When the reaction Si3H8(g) → SiH(SiH3)2* + H* (dissociative adsorption) at the two atoms of one dimer (bare Si and bare Si) on clean Si(001)-(2×1) (surface supercell of 2.36 nm²) is calculated with transition-state theory on HSE06-D3(BJ)//r2SCAN+rVV10 (remark: r2SCAN+rVV10 missed its lab check on barriers), the log10 of the rate constant of crossing the barrier in s⁻¹ (from the adsorbed state, 1000 °C) is 11.1.